{"formula": "one additional F atom incorporated in an amorphous Ir45Ta55 matrix", "case": "average over structural realizations, fractional occupancy 0.5 at the lowest-energy site, at equilibrium in an ideal F2 atmosphere", "xc": "RPBE on rescaled r2SCAN geometries", "remark": "not checked against measurements; a site's energy may be too low, if the glass itself settled; a most stable site has a host atom moved to another place, and a lower one may have been missed; the search's rougher settings may have chosen the wrong site or path; a learned potential made the glass", "lg(p_gas/bar) at 25 °C": -65.1, "lg(p_gas/bar) at 100 °C": -50.2, "lg(p_gas/bar) at 400 °C": -24.0}
{"formula": "trigonal Ni2Al3", "sg": "P-3m1", "case": "Os(Al) center, lowest-energy inequivalent site, rich limits bounded by the elemental phases or spontaneous vacancy formation, competing compounds not considered", "xc": "DFT-r2SCAN", "remark": "not checked against measurements", "dissolution energy of Os from bulk Os (Ni-rich) [eV]": 1.38, "dissolution energy of Os from bulk Os (Al-rich) [eV]": 2.44}
{"formula": "the reaction SiCl4* → SiCl3* + Cl* on Si-terminated MnP-type RhSi(011) (axes b < a < c) precovered with 10.1 F per nm²", "case": "1.58 nm² cell", "xc": "harmonic transition-state theory on RPBE//rev-vdW-DF2", "remark": "the layer has a lower arrangement that the search missed; the saddle has no imaginary mode on a rigid slab; the surface itself rearranges; counts from the reactant's rearranged layer; the top may be too high, as its layer is in a higher form than the reactant's; may include a further rebuilding of the surface; the saddle is mainly another motion than the bond's breaking; may be too fast, as any rise to the separated fragments isn't counted", "base-10 logarithm of the reaction probability per incident gas molecule at 300 °C, if not blocked by the layer": -30.3}
{"formula": "amorphous In-Ga-Zn oxide (In:Ga:Zn = 1:3:6)", "case": "Zn atom (bonded to 4 O; 3.86 Å from the defect) at an O vacancy holding one H (charge -1; as H on metal; the missing O was bonded to 2 Ga and 2 Zn; nearest metals Zn at 1.8 Å, Zn at 2.2 Å, Ga at 2.7 Å, Ga at 3.1 Å and Ga at 3.4 Å)", "xc": "LAK on r2SCAN geometries", "remark": "such values missed their lab check; a learned potential made the glass; it may ionize in a larger cell; metals trap two of the electrons, and in HSE06 such forms are almost never as stable as charge +1", "zinc-67 quadrupolar coupling C_Q [MHz]": -27.3}
{"formula": "MoCl4 on Si-terminated Mo3Si(110) with 8.9 preadsorbed Si atoms per nm²", "case": "slab cell with a surface area of 1.35 nm²", "xc": "RPBE//rev-vdW-DF2", "remark": "the same calculation in rev-vdW-DF2 missed its lab check on clean surfaces; it may split as it lands", "shift in adsorption energy vs. the clean surface (positive if weaker) [eV]": 0.93}
{"formula": "amorphous In-Ga-Zn oxide (In:Ga:Zn = 1:1:4)", "case": "O atom (bonded to 2 Ga and 1 Zn; 3.04 Å from the defect) at an O vacancy with one H 3.4 Å away (charge -1; as H on metal; the missing O was bonded to 1 Ga and 2 Zn; the metals nearest to the vacant site are Zn at 1.6 Å, Zn at 1.7 Å, Zn at 2.1 Å, Zn at 2.2 Å and Zn at 3.3 Å)", "xc": "HSE06 on r2SCAN geometries", "remark": "such values missed their lab check; a learned potential made the glass; it may ionize in a larger cell; metals trap two of the electrons, and in HSE06 such forms are almost never as stable as charge +1; includes a lasting rearrangement of the glass", "oxygen-17 quadrupolar coupling C_Q [MHz]": 4.79}
{"formula": "HfC", "sg": "Fm-3m", "case": "Cl trapped at a vacancy of Hf, Cl next to 5 Hf and 5 C, host C displaced off the lattice sites, including the vacancy's formation, Cl taken from HCl with release of H2, removed Hf referred to the pure element", "xc": "PBEsol on rescaled r2SCAN geometries", "remark": "not checked against measurements", "heat of solution without zero-point correction [eV]": 7.88, "dissolution energy with r2SCAN zero-point correction [eV]": 7.89}
{"formula": "Si vacancy near the interface of an Al2O3 layer on 4H-SiC(0001)", "case": "5.9 Å inside 4H-SiC from interface 1, where its Si face (0001) meets Al2O3, site bonded to 4 C", "xc": "HISS", "remark": "one site in one model; the defect moves or rebonds away from this site; the same calculation in HSE06 missed its lab check", "(+2/+1) charge transition level above the VBM of 4H-SiC [eV]": 1.56, "(+1/0) charge transition level above the VBM of 4H-SiC [eV]": 2.33, "(0/-1) charge transition level above the VBM of 4H-SiC [eV]": 1.98}
{"formula": "monoclinic ZrO2", "sg": "P21/c", "case": "As on O's site, on the O site with 3 Zr neighbours at a mean 2.09 Å, net spin 1 μB at charge 0 and 0 μB at charge -1", "xc": "DFT-r2SCAN", "remark": "it has rearranged away from the named sites; one charge is never the lowest (negative U); the host also self-traps holes; from an extrapolated curve; such barriers missed their lab check, and real ones can be far lower", "classical h⁺ capture barrier (CCD curve crossing, q_initial = -1) [eV]": 1.14}
{"formula": "orthorhombic hafnium oxide (HfO2)", "sg": "Pca21", "case": "polar orthorhombic cell, lattice parameters b < c < a, [010] uniaxial tension, remaining stresses fully relaxed", "xc": "DFT-r2SCAN", "volume change at 15% tensile strain [%]": 6.5, "volume change at 16.2% tensile strain [%]": 7.3, "volume change at 17.5% tensile strain [%]": 8.3}
{"formula": "an N vacancy with added H near the interface of HfO2 on GaN(0001)", "case": "1.5 Å into the GaN from interface 1, the Ga face, (0001), of GaN against HfO2", "xc": "DFT-HSE06", "remark": "one site in one model; its depth differs with its charge", "total spin magnetisation in charge state 0 [Bohr magnetons]": 0.00, "H–Ga bond length, the shortest bond of the H atom, in charge state 0 [angstrom]": 1.699, "Q(H) from IAO analysis, charge state 0 [e]": -0.21}
{"formula": "otherwise unpassivated GaSb(110) surface", "case": "reaction Cl* + H* → HCl(g) (recombinative desorption) at two top atoms that face each other across a trough (Ga-Cl and Sb-H), in-plane supercell area 1.58 nm²", "xc": "HSE06-D3(BJ)//r2SCAN+rVV10", "remark": "r2SCAN+rVV10 missed its lab check on barriers", "barrier height [eV]": 0.54, "reverse reaction barrier relative to the adsorbed product state [eV]": 0.11, "overall kinetic barrier for reaction and desorption (largest cumulative climb between any state and a later one) [eV]": 0.94}
{"formula": "near-interface oxygen vacancy in the Al2O3/In-terminated InP(001) stack", "case": "3.3 Å into the amorphous Al2O3 from interface 2, the lower cation-terminated (001) face of InP against Al2O3, at a site bonded to 3 Al", "xc": "TASK", "remark": "one site in one model; a nearby site is lower; a lower state of another sort isn't counted; includes a wider rearrangement of the stack; a lower structure may be missing; the same calculation in HSE06 missed its lab check", "disproportionation energy U_eff for 2 D^q → D^(q+1) + D^(q−1), q = +1 [eV]": -1.42}
{"formula": "slab of Si(100)-(2×1) with each dimer atom capped by one H and HCl subsequently added at an areal density of 2.5 nm⁻²", "case": "recoil ejection of Cl from the surface, kick along the outward normal to the Cl atom, which has 1 Cl-Si bond to the surface and is outermost, 1.18 nm² cell at 0 K, one trajectory after a recoil of 4.792 eV, the departing fragment being the kicked atoms with any ligands that hung on them, less any that have broken away", "xc": "r2SCAN molecular dynamics", "force opposing the fragment's departure at 10.2 fs [eV/Å]": 1.92, "force opposing the fragment's departure at 22.09 fs [eV/Å]": 2.48, "force opposing the fragment's departure at 35.26 fs [eV/Å]": 2.61, "force opposing the fragment's departure at 57.26 fs [eV/Å]": 2.69, "force opposing the fragment's departure at 118.86 fs [eV/Å]": 1.75, "force opposing the fragment's departure at 190.52 fs [eV/Å]": 2.09}
{"formula": "acid hydrolysis of the Sc–N bond in the ScN cluster model ScF2(H2O)-NHSc(OH)2(H2O) by aqueous H3O⁺", "case": "3 more waters included explicitly, 1 mol dm⁻³ etchant, proceeds by hydrolysis", "xc": "B3LYP-D4/C-PCM", "remark": "this method missed its lab check; the metal has fewer neighbors than in many solids, so may react far more easily than its film; the metal may hold too few waters; ωB97M-V's barriers on metals are below measured ones; forms with a further bridge, which can be much lower, were left out", "G(top) − G(bottom) at 25 °C for the two points that set the ωB97M-V barrier [kJ/mol]": 56.1}
{"formula": "orthorhombic Al2Ti", "sg": "Cmmm", "case": "nearest-neighbor V(Ti)–O(i) pair, cell chosen so that a < b", "xc": "DFT-PBEsol", "remark": "not checked against measurements", "formation energy above that of the most favorable O site, at the Al-rich extreme where the formation energy of a native defect falls to zero [eV]": 0.15, "formation energy above that of the most favorable O site, at the Ti-rich extreme where the formation energy of a native defect falls to zero [eV]": 1.61, "ΔE_f relative to the most stable O site (midpoint chemical potentials) [eV]": 0.88}
{"formula": "product complex for the gas-phase silylation reaction HfF4 + Si2Cl6 → Hf(SiCl3)F3 + SiCl3F", "case": "calculated as a singlet", "xc": "r2SCAN-D4//ωB97X-D3(BJ)", "remark": "not checked against measurements", "298 K enthalpy referenced to the isolated reactants [kJ/mol]": 37.8}
{"formula": "ZB indium phosphide", "case": "nearest-neighbor V(P)–Be(In) pair, charge 0, Cs symmetry, atom: the defect's Be, with 3 P as neighbours", "xc": "DFT-r2SCAN", "largest wavenumber from the one-atom partial Hessian (rest of the lattice frozen) [cm-1]": 516, "single-atom vibrational frequency along the axis of intermediate stiffness with all other atoms frozen [cm-1]": 513, "Einstein wavenumber along the softest principal axis (all other atoms fixed) [cm-1]": 317}
{"formula": "the reaction CH3C(CH)OH* → CH3C(CH)O* + H* on Al-terminated NiAl(100)", "xc": "rev-vdW-DF2", "remark": "this method missed its lab check", "activation energy (E_a) relative to the adsorbed reactant state [eV]": 0.23}
{"formula": "MgO", "sg": "Fm-3m", "case": "N on O's site next to Na on Mg's site, charge 0, spin 1, about C2v symmetry, nucleus: Na with 5 O at 2.15 to 2.22 Å and 1 N at 2.24 Å, part of the defect, 2.24 Å from the atom with the most spin", "xc": "DD-PBE0 on HSE06 geometries", "²³Na quadrupolar coupling constant C_Q [MHz]": 2.55, "Voronoi spin population of the atom [electrons]": 0.023}
{"formula": "aqueous PAA/HF oxidation of the edge Si(OH)F-Si bond on an H-terminated Si10 cage representing Si(100)", "case": "multi-step oxidation pathway, 3 extra explicit waters, 1 mol L⁻¹ pre-associated etchant", "xc": "ωB97M-V/SMD//B3LYP-D4", "remark": "this method missed its lab check", "product complex (PC) electronic energy relative to infinitely separated reactants [kJ/mol]": -580.5}
{"formula": "zinc-blende gallium phosphide", "sg": "F-43m", "case": "Ga(P) center, charge -1, spin 1/2, about Cs symmetry, nucleus: Ga with 3 P at 2.35 to 2.37 Å and 1 Ga at 2.52 Å, 2.52 Å from the atom with the most spin", "xc": "PBEsol on HSE06 geometries", "remark": "the isotropic part lacks core polarization", "A_iso(⁶⁹Ga) [MHz]": 503, "⁶⁹Ga anisotropic hyperfine parameter b (A∥ = a + 2b) [MHz]": 61.6}
{"formula": "3C-silicon carbide", "sg": "F-43m", "case": "Mn(Si) center, total spin moment of 4 μB in the -1 charge state and 5 μB in the -2 charge state", "xc": "DD-r2SCAN", "remark": "such values missed their lab check", "vertical excitation energy from the defect level to the CBM, initial charge state -2 [eV]": 0.65, "E_em for hole capture at q = -2 (vertical, if radiative) [eV]": 1.95}
{"formula": "diamond-cubic germanium", "case": "nearest-neighbor V(Ge)–In(Ge) pair, lowest-energy configuration for each charge state", "xc": "DD-r2SCAN", "remark": "the spin is unsure", "(0/-1) defect level above the top of the valence band [eV]": 0.14, "∂(ε(0/-1) − E_VBM)/∂P [meV/GPa]": 1, "rate of change with pressure of E_C − E_T for the (0/-1) level [meV/GPa]": 47}
{"formula": "solid Fe2(C3H6Se2)(CO)6 (C3H6Se2 has SMILES [Se-]CCC[Se-])", "case": "molecular crystal, space group P21, 2 formula units per primitive cell, an ordered model of a disordered crystal", "xc": "rev-vdW-DF2", "minimum intermolecular Fe–O distance [angstrom]": 3.89}
{"formula": "amorphous In2O3", "case": "In atom (bonded to 5 O and 1 H; to 5 O without the defect; 2.38 Å from the defect) at an O vacancy holding one H (charge -1; as H on metal; the missing O was bonded to 3 In; nearest metals In at 1.7 Å, In at 1.9 Å, In at 2.2 Å, In at 3.3 Å and In at 3.7 Å)", "xc": "DFT-r2SCAN", "remark": "not checked against measurements; a learned potential made the glass; the structure isn't a minimum in HSE06; it may ionize in a larger cell; metals trap two of the electrons, and in HSE06 such forms are almost never as stable as charge +1; without the cell's charged background, about 0.2 eV higher per unit of positive charge; with the core hole its sign may differ", "initial-state contribution to the In 1s binding energy shift from the average over In atoms in the defect-free film [eV]": 0.04, "change in the atom's initial-state In 1s binding energy on introducing the defect [eV]": -0.05}
{"formula": "a-In-Ga-O (cation ratio In:Ga = 1:5)", "case": "O atom (bonded to 3 Ga; 2.51 Å from the defect) at an O vacancy holding one H (charge -1; as H on metal; the missing O was bonded to 1 In and 2 Ga; nearest metals Ga at 1.6 Å, In at 1.7 Å, Ga at 2.2 Å, Ga at 3.3 Å and In at 3.4 Å)", "xc": "LAK on r2SCAN geometries", "remark": "such values missed their lab check; a learned potential made the glass; metals trap two of the electrons, and in HSE06 such forms are almost never as stable as charge +1; includes a lasting rearrangement of the glass", "oxygen-17 quadrupolar coupling C_Q [MHz]": 3.95}
{"formula": "wurtzite zinc oxide", "sg": "P63mc", "case": "nearest-neighbor Ga(Zn)–Ag(Zn) pair, charge +1, spin 1/2, about C1 symmetry, nucleus: O with 4 Zn at 1.97 to 2.02 Å, 3.04 Å from the atom with the most spin", "xc": "DFT-HSE06", "isotropic ¹⁷O hyperfine constant A_iso [MHz]": -8.65, "anisotropic part b of the ¹⁷O hyperfine interaction (A∥ = a_iso + 2b) [MHz]": -2.42, "¹⁷O nuclear quadrupole coupling e²Qq/h [MHz]": 0.30, "EFG asymmetry (V_xx − V_yy)/V_zz": 0.25, "Voronoi spin population of the atom [electrons]": 0.015, "site-projected net spin of s character (PAW sphere) [electrons]": 0.001}
{"formula": "gas-phase dissociation Hf(OMe)4(SMe2) → Hf(OMe)4 + Me2S", "xc": "ωB97M-V//ωB97X-D3(BJ)", "remark": "not checked against measurements", "BDE at 0 K [eV]": 0.42}
{"formula": "cubic GaAl3P4", "sg": "P-43m", "case": "Nb(Ga) center, ordered phase of the alloy", "xc": "r2SCAN with HSE06 band edges", "remark": "less sure for a partly filled d or f shell", "(+2/+1) defect level above the top of the valence band [eV]": 0.42, "(+2/+1) defect level below the bottom of the conduction band [eV]": 1.89, "(+1/0) defect level above the top of the valence band [eV]": 0.99, "(+1/0) defect level below the bottom of the conduction band [eV]": 1.32}
{"formula": "wurtzite aluminum nitride", "sg": "P63mc", "case": "nearest-neighbor Li(Al)–B(Al) pair, spin-1/2 center with charge -1 and roughly C1 symmetry", "xc": "DD-PBE0 on HSE06 geometries", "net unpaired spin on all aluminum atoms combined [electrons]": 0.01, "net unpaired spin on all boron atoms combined [electrons]": -0.01, "net unpaired spin on all lithium atoms combined [electrons]": 0.02, "net unpaired spin on all nitrogen atoms combined [electrons]": 0.98}
{"formula": "oxidation of the Si–H bond in the silicon cluster model SiH(SiH3)(OH)–H by peracetic acid in water", "case": "with 3 extra water molecules treated explicitly, 1 mol L⁻¹ etchant, oxidation via a multistep mechanism", "xc": "ωB97M-V/SMD//B3LYP-D4", "remark": "this method missed its lab check; the change with temperature is unreliable", "maximum Gibbs energy rise from the reactants or any minimum to a later transition state at 80 °C [kJ/mol]": 108.1, "common logarithm of the transition-state theory (TST) rate per bond per second in 1 molar etchant at 80 °C": -3.1}